We ran hybrid DFT (HSE06) on PdNi2AsTe [No. 11] and found that its calculated energy gap is 0.00 eV. We ran hybrid DFT (HSE06) on MgAg2SnSe4 [No. 121] (biaxial ε_∥ = -1.5%, (110) plane) and found that its calculated energy gap is 1.04 eV. We ran r²SCANh on SrGe5Te6 [No. 12] and found that its calculated energy gap is 1.19 eV. When LiLa2O3H [Immm] (+1.5% shear strain between [100] and [010]) is calculated with AM05 (remark: doubtful: the k-points may have missed a band edge, or a crossing of bands), the calculated energy gap is 1.87 eV. We ran hybrid DFT (HSE06) on BeCdHgSe3 [No. 8] and found that its calculated energy gap is 1.48 eV. We ran hybrid DFT (HSE06) on In4B2P5Sb [No. 156] (with the lattice vectors of Ga4B2P5Sb) and found that its calculated energy gap is 0.00 eV. When Ti4Ir2Si3Ge [No. 8] is calculated with DFT (r2SCAN), the calculated energy gap is 0.00 eV. We ran SCAN+rVV10 on La3In4Ge2 [No. 12] (biaxial ε_∥ = +3%, (001) plane) and found that its calculated energy gap is 0.00 eV. We ran DFT (r2SCAN) on Al4SbSe3 [No. 139] and found that its calculated energy gap is 0.00 eV. When 1T-TiS2 is calculated with v2-sregTM (remark: doubtful: the gap is so narrow that the bands may be crossed or inverted), the calculated energy gap is 0.06 eV. Measurements on it find an optical gap of 0.7 eV (C6, 298 K, Ti1+xS2, x near 0). When Nb4W2Mo3 [No. 164] (+1% equibiaxial strain in (0001), other strain components zero) is calculated with DFT (PBEsol), the calculated energy gap is 0.00 eV. When chalcopyrite MgSiP2 (uniaxial [110] strain of -4.5%, laterally clamped) is calculated with QSGW, the calculated energy gap is 2.20 eV. Experiment gives unstrained MgSiP2 (chalcopyrite, I-42d) a band gap of 2.03 eV (298 K, pseudodirect, E perpendicular to c, photoconductivity). When PbBi2S4 [No. 63] is calculated with DFT (PBEsol), the calculated energy gap is 0.82 eV. When ScFe5 [No. 191] (shear strain of +4.5% between the [1-100] and [11-20] directions) is calculated with PBEsol+DMFT, the calculated energy gap is 0.00 eV. We ran hybrid DFT (HSE06) on PtAuO2 [No. 10] (uniaxial [001] strain of -3%, laterally clamped) and found that its calculated energy gap is 0.00 eV. When Sn2Se [P63/mmc] is calculated with r²SCAN+SOC, the calculated energy gap is 0.00 eV. When TaPtSi [No. 63] is calculated with hybrid DFT (HSE06), the calculated energy gap is 0.00 eV. We ran DFT (LDA) on Ca2MnO3 [Immm] (+3.6% uniaxial strain along [010]) and found that its calculated energy gap is 1.16 eV. When Mg4Sn3 [Immm] (at 2 GPa) is calculated with optB88-vdW, the calculated energy gap is 0.00 eV. We ran HSEsol on LaAgSeSO8 [No. 156] (biaxial ε_∥ = -1.2%, (0001) plane) and found that its calculated energy gap is 4.79 eV. When BeHg3SeTe3 [Amm2] is calculated with hybrid DFT (HSE06), the calculated energy gap is 0.51 eV. We ran hybrid DFT (HSE06) on Mn3Fe2Ni2 [No. 44] (at 15 gigapascals) and found that its calculated energy gap is 0.00 eV. When InGa3N2As2 [No. 35] is calculated with HSE12s, the calculated energy gap is 0.00 eV. We ran HSE06+D3 on YLuCl2Br4 [No. 5] (+1.5% equibiaxial strain in (001), other strain components zero) and found that its calculated energy gap is 5.51 eV.